1. MgHgSi₂P₄ (space group #82), temperature: 300, grain: 20, mass of: Hg, mass: 24.3: Boltzmann equation in r2SCAN, with Hg's mass set to 24.3 mean lattice thermal conductivity in grains of 20 nm at 300 K by the Boltzmann equation in r2SCAN, with one element's mass changed 3.85 W/(m K)
2. Lu2ZrO5 (space group Cmcm), temperature: 300, grain: 20, mass of: Lu, mass: 27.0: Boltzmann equation in r2SCAN, with Lu's mass set to 27 mean lattice thermal conductivity in grains of 20 nm at 300 K by the Boltzmann equation in r2SCAN, with one element's mass changed 4.69 W/(m K)
3. Zn₄TeS₃ (space group #160), temperature: 300, grain: 20, mass of: S, mass: 79.0: Boltzmann equation in r2SCAN+rVV10, with S's mass set to 79 mean lattice thermal conductivity in grains of 20 nm at 300 K by the Boltzmann equation in r2SCAN, with one element's mass changed 3.34 W/(m K)
4. Al₂Sn₄O₁₀(O₂) (space group #2), temperature: 300, grain: 20, mass of: Sn, mass: 28.1: Boltzmann equation in r2SCAN+rVV10, with Sn's mass set to 28.1 mean lattice thermal conductivity in grains of 20 nm at 300 K by the Boltzmann equation in r2SCAN, with one element's mass changed 2.86 W/(m K)
5. Ag₂BeSnS₄ (space group #82), temperature: 300, grain: 20, mass of: Be, mass: 112.0: Boltzmann equation in r2SCAN, with Be's mass set to 112 mean lattice thermal conductivity in grains of 20 nm at 300 K by the Boltzmann equation in r2SCAN, with one element's mass changed 0.65 W/(m K)
6. zircon-type YAsO4 (space group I41/amd), temperature: 300, grain: 20, mass of: As, mass: 28.1: Boltzmann equation in r2SCAN, with As's mass set to 28.1 mean lattice thermal conductivity in grains of 20 nm at 300 K by the Boltzmann equation in r2SCAN, with one element's mass changed 4.92 W/(m K)
7. InGaO₃ II, temperature: 300, grain: 20, mass of: In, mass: 45.0: Boltzmann equation in r2SCAN, with In's mass set to 45 mean lattice thermal conductivity in grains of 20 nm at 300 K by the Boltzmann equation in r2SCAN, with one element's mass changed 8.51 W/(m K)
8. Mg4Te3S (space group P-4m2), temperature: 300, grain: 20, mass of: S, mass: 79.0: Boltzmann equation in r2SCAN+rVV10, with S's mass set to 79 mean lattice thermal conductivity in grains of 20 nm at 300 K by the Boltzmann equation in r2SCAN, with one element's mass changed 2.27 W/(m K)